Computed values

We ran PBEsol+D3 on CuAu-ordered Ga2AsP and found that its ΔE_mix vs. F-43m GaP and F-43m GaAs is 7.508 meV atom⁻¹.